Computed values

cubic Lu2CdO4 in Fd-3m by the study of doping limits (r²SCAN, against HSE06's band edges) -> n-type dopability limit below the conduction-band minimum (CBM) 0.618 eV, p-type dopability limit above the valence band edge 1.62 eV
tetragonal CuZn2GaTe4 in I-42m by the study of doping limits (r²SCAN+rVV10, against HSE06's band edges) -> n-type dopability limit below the conduction-band minimum (CBM) 0.907 eV, p-type dopability limit above the valence band edge 0.05 eV
rhombohedral ordered Hg0.5Zn0.5S in R3m by the study of doping limits (r²SCAN, against HSE06's band edges) -> n-type dopability limit below the conduction-band minimum (CBM) -0.14 eV, p-type dopability limit above the valence band edge -0.07 eV
tetragonal Ga4SnAs2S in I-42m by the study of doping limits (r²SCAN+rVV10, against HSE06's band edges) -> n-type dopability limit below the conduction-band minimum (CBM) 0.47 eV, p-type dopability limit above the valence band edge 0.55 eV
HgAl4P4Se in R3m by the study of doping limits (r²SCAN+rVV10, against HSE06's band edges) -> n-type dopability limit below the conduction-band minimum (CBM) 0.50 eV, p-type dopability limit above the valence band edge 1.01 eV
trigonal Li3LaSb2 in P-3m1 by the study of doping limits (r²SCAN, against HSE06's band edges) -> n-type dopability limit below the conduction-band minimum (CBM) -0.84 eV, p-type dopability limit above the valence band edge -0.79 eV, lower of the n-type and p-type doping limits -0.84 eV
spinel MgSc2Se4 by the study of doping limits (r²SCAN+rVV10, against HSE06's band edges) -> n-type dopability limit below the conduction-band minimum (CBM) -0.23 eV, p-type dopability limit above the valence band edge -0.04 eV, lower of the n-type and p-type doping limits -0.23 eV
orthorhombic HoTeI in Pmmn by the study of doping limits (r²SCAN+rVV10, against HSE06's band edges) -> n-type dopability limit below the conduction-band minimum (CBM) -0.57 eV, p-type dopability limit above the valence band edge 0.24 eV
Zn2GeSiN4 in P21 by the study of doping limits (r²SCAN, against HSE06's band edges) -> n-type dopability limit below the conduction-band minimum (CBM) 0.56 eV, p-type dopability limit above the valence band edge 1.46 eV, max(n-type doping limit below CBM, p-type doping limit above VBM) 1.46 eV
MgSc2S4 in Fd-3m by the study of doping limits (r²SCAN+rVV10, against HSE06's band edges) -> n-type dopability limit below the conduction-band minimum (CBM) -0.15 eV, p-type dopability limit above the valence band edge 0.41 eV
rhombohedral perovskite KNbO3 by the study of doping limits (r²SCAN, against HSE06's band edges) -> n-type dopability limit below the conduction-band minimum (CBM) -0.94 eV, p-type dopability limit above the valence band edge 1.12 eV
monoclinic YSb3Te6 in P21/m by the study of doping limits (r²SCAN+rVV10, against HSE06's band edges) -> n-type dopability limit below the conduction-band minimum (CBM) 0.31 eV, p-type dopability limit above the valence band edge -0.35 eV
orthorhombic Lu3TaO7 in C2221 by the study of doping limits (r²SCAN, against HSE06's band edges) -> n-type dopability limit below the conduction-band minimum (CBM) 1.17 eV
tetragonal AgMg2AlTe4 in I-42m by the study of doping limits (r²SCAN, against HSE06's band edges) -> n-type dopability limit below the conduction-band minimum (CBM) 0.93 eV, p-type dopability limit above the valence band edge 0.54 eV, lower of the n-type and p-type doping limits 0.54 eV
trigonal Ca4Bi2O9 in P-3c1 by the study of doping limits (r²SCAN, against HSE06's band edges) -> n-type dopability limit below the conduction-band minimum (CBM) -0.34 eV, p-type dopability limit above the valence band edge 1.79 eV
orthorhombic ordered Ba0.5Ca0.5TiO3 in Amm2 by the study of doping limits (r²SCAN, against HSE06's band edges) -> n-type dopability limit below the conduction-band minimum (CBM) -0.72 eV, p-type dopability limit above the valence band edge 0.83 eV, lower of the n-type and p-type doping limits -0.72 eV
Tl2HgSnSe4 in I-42m by the study of doping limits (r²SCAN, against HSE06's band edges) -> n-type dopability limit below the conduction-band minimum (CBM) 0.40 eV
monoclinic Cu2HgGeS4 in Pc by the study of doping limits (r²SCAN, against HSE06's band edges) -> n-type dopability limit below the conduction-band minimum (CBM) 0.48 eV, p-type dopability limit above the valence band edge 0.20 eV, max(n-type doping limit below CBM, p-type doping limit above VBM) 0.48 eV
orthorhombic MgB2C2 in Pnnm by the study of doping limits (r²SCAN, against HSE06's band edges) -> n-type dopability limit below the conduction-band minimum (CBM) 0.15 eV, p-type dopability limit above the valence band edge 0.11 eV
orthorhombic K2AuP in Cmcm by the study of doping limits (r²SCAN+rVV10, against HSE06's band edges) -> n-type dopability limit below the conduction-band minimum (CBM) -0.448 eV, p-type dopability limit above the valence band edge -0.58 eV
rhombohedral Bi2GeTe4 in R3m by the study of doping limits (r²SCAN+rVV10, against HSE06's band edges) -> n-type dopability limit below the conduction-band minimum (CBM) 0.61 eV, p-type dopability limit above the valence band edge 0.06 eV
rhombohedral ordered In0.5Ga0.5As0.5P0.5 in R3m by the study of doping limits (r²SCAN, against HSE06's band edges) -> n-type dopability limit below the conduction-band minimum (CBM) -0.71 eV, p-type dopability limit above the valence band edge -0.72 eV, lower of the n-type and p-type doping limits -0.72 eV
orthorhombic ordered In0.5GaAl0.5O3 in Pna21 by the study of doping limits (r²SCAN, against HSE06's band edges) -> n-type dopability limit below the conduction-band minimum (CBM) -0.46 eV
hexagonal Cs3Zr2I9 in P63/mmc by the study of doping limits (r²SCAN+rVV10, against HSE06's band edges) -> n-type dopability limit below the conduction-band minimum (CBM) -0.323 eV, p-type dopability limit above the valence band edge -0.33 eV